Calculated properties

Sr2Au3Ga5 (Ibam), neutral Au vacancy, site 4a at 0 0 0.25, Au-rich
functional: r2SCAN meta-GGA
ΔEf without atomic relaxation: 1.35 eV

tetragonal BaNb5O8 (#83), (100) face, half a plane of Ba termination above O
functional: r2SCAN meta-GGA
outward displacement of the outermost Ba atoms relative to the slab centre: -0.34 Å